DFT results

orthorhombic hafnium orthosilicate (010) surface (Cmmm), film 13.1 angstroms in thickness; PBEsol; CBM depth below vacuum 5.70 eV
orthorhombic TiGeO4 (100) surface (Pmn21), film 8.7 angstroms in thickness; HSEsol; CBM depth below vacuum 3.84 eV
magnesium metagermanate ilmenite (0001) surface, film 9.2 angstroms in thickness; PBEsol; CBM depth below vacuum 2.01 eV
monoclinic calcium metavanadate (110) surface (C2/m), film 3.4 angstroms in thickness; PBE; CBM depth below vacuum 4.47 eV
zinc-blende SiGe (F-43m), (110) surface, 4.0 Å film, hydrogen-capped; PBE; CBM depth below vacuum 2.87 eV
trigonal ordered Si0.5Ge0.25Sn0.25 (11-20) surface (P3m1), 4.0 Å film with H-terminated surfaces; LDA; CBM depth below vacuum 3.15 eV
monoclinic ordered Zr0.5Ti0.5Se0.5S2.5 (Pm), freestanding sheet, 1-layer; r²SCAN (remark: doubtful); CBM depth below vacuum 5.15 eV
monoclinic ordered In0.5Ga0.25Al0.25As (010) surface (Cm), film 4.2 angstroms in thickness; PBE; CBM depth below vacuum 3.59 eV